Simulation summary

With DFT (r2SCAN), we obtain for Mn3Fe in Immm an average atomic basin volume of manganese from Bader analysis of 12.4 Å3 and an average atomic basin volume of iron from Bader analysis of 13.3 Å3. Calculations on triclinic N<sub>2</sub>OTi<sub>2</sub> in No. 1 with DFT (r2SCAN) yield an average atomic basin volume of titanium from Bader analysis of 7.4 Å3, an average atomic basin volume of oxygen from Bader analysis of 12.0 Å3 and an average atomic basin volume of nitrogen from Bader analysis of 12.8 Å3. Calculations on orthorhombic BaBiPd<sub>3</sub> in No. 74 with r2SCAN+rVV10 yield an average atomic basin volume of barium from Bader analysis of 27.5 Å3, an average atomic basin volume of palladium from Bader analysis of 22.5 Å3 and an average atomic basin volume of bismuth from Bader analysis of 27.6 Å3. Calculations on tetragonal Ba<sub>2</sub>O<sub>4</sub>Pd in No. 139 with DFT (r2SCAN) yield an average atomic basin volume of barium from Bader analysis of 23.0 Å3, an average atomic basin volume of palladium from Bader analysis of 10.8 Å3 and an average atomic basin volume of oxygen from Bader analysis of 13.1 Å3. Calculations on tetragonal Ag<sub>2</sub>As<sub>2</sub>Sr in No. 139 with DFT (r2SCAN) yield an average atomic basin volume of strontium from Bader analysis of 19.5 Å3, an average atomic basin volume of silver from Bader analysis of 20.5 Å3 and an average atomic basin volume of arsenic from Bader analysis of 25.3 Å3. Calculations on monoclinic C<sub>12</sub>H<sub>6</sub>Br<sub>2</sub>Cu<sub>2</sub>FeN<sub>8</sub> in No. 15 with r2SCAN+rVV10 yield an average atomic basin volume of copper from Bader analysis of 13.3 Å3, an average atomic basin volume of iron from Bader analysis of 7.5 Å3, an average atomic basin volume of carbon from Bader analysis of 10.7 Å3, an average atomic basin volume of nitrogen from Bader analysis of 14.4 Å3, an average atomic basin volume of hydrogen from Bader analysis of 5.8 Å3 and an average atomic basin volume of bromine from Bader analysis of 35.7 Å3. With DFT (r2SCAN), we obtain for orthorhombic HfSe<sub>5</sub>Y<sub>2</sub> in No. 62 an average atomic basin volume of yttrium from Bader analysis of 15.2 Å3, an average atomic basin volume of hafnium from Bader analysis of 13.2 Å3 and an average atomic basin volume of selenium from Bader analysis of 28.5 Å3. Calculations on trigonal Fe<sub>8</sub>HfMo<sub>3</sub> in No. 156 with DFT (r2SCAN) yield an average atomic basin volume of hafnium from Bader analysis of 13.1 Å3, an average atomic basin volume of molybdenum from Bader analysis of 16.4 Å3 and an average atomic basin volume of iron from Bader analysis of 12.4 Å3. Calculations on monoclinic GaIrMnO<sub>6</sub> in No. 15 with r2SCAN+U yield an average atomic basin volume of manganese from Bader analysis of 8.1 Å3, an average atomic basin volume of gallium from Bader analysis of 6.7 Å3, an average atomic basin volume of iridium from Bader analysis of 10.6 Å3 and an average atomic basin volume of oxygen from Bader analysis of 11.2 Å3. With DFT (r2SCAN), we obtain for Mg2Co5GeB2 in P4/mbm an average atomic basin volume of magnesium from Bader analysis of 4.9 Å3, an average atomic basin volume of cobalt from Bader analysis of 12.9 Å3, an average atomic basin volume of germanium from Bader analysis of 14.1 Å3 and an average atomic basin volume of boron from Bader analysis of 8.4 Å3. With DFT (r2SCAN), we obtain for Fe6CoRh in P4/mmm an average atomic basin volume of iron from Bader analysis of 11.3 Å3, an average atomic basin volume of cobalt from Bader analysis of 12.2 Å3 and an average atomic basin volume of rhodium from Bader analysis of 16.4 Å3. With DFT (r2SCAN), we obtain for tetragonal Ba<sub>2</sub>KNb<sub>3</sub>O<sub>10</sub> in No. 123 an average atomic basin volume of potassium from Bader analysis of 23.8 Å3, an average atomic basin volume of barium from Bader analysis of 20.9 Å3, an average atomic basin volume of niobium from Bader analysis of 9.5 Å3 and an average atomic basin volume of oxygen from Bader analysis of 15.0 Å3. Calculations on rhombohedral Br<sub>8</sub>Co<sub>2</sub>Rb<sub>3</sub> in No. 166 with r2SCAN+U+rVV10 yield an average atomic basin volume of rubidium from Bader analysis of 29.3 Å3, an average atomic basin volume of cobalt from Bader analysis of 13.4 Å3 and an average atomic basin volume of bromine from Bader analysis of 40.1 Å3. With DFT (r2SCAN), we obtain for tetragonal BHf<sub>2</sub>InZr in No. 123 an average atomic basin volume of hafnium from Bader analysis of 16.8 Å3, an average atomic basin volume of zirconium from Bader analysis of 16.1 Å3, an average atomic basin volume of indium from Bader analysis of 31.5 Å3 and an average atomic basin volume of boron from Bader analysis of 16.7 Å3. Calculations on monoclinic Cr<sub>2</sub>Ni<sub>6</sub>Pd in No. 12 with DFT (r2SCAN) yield an average atomic basin volume of chromium from Bader analysis of 9.8 Å3, an average atomic basin volume of nickel from Bader analysis of 11.4 Å3 and an average atomic basin volume of palladium from Bader analysis of 15.2 Å3. With r2SCAN+rVV10, we obtain for trigonal La<sub>2</sub>S<sub>2</sub>Se in No. 164 an average atomic basin volume of lanthanum from Bader analysis of 21.8 Å3, an average atomic basin volume of selenium from Bader analysis of 36.2 Å3 and an average atomic basin volume of sulfur from Bader analysis of 29.6 Å3.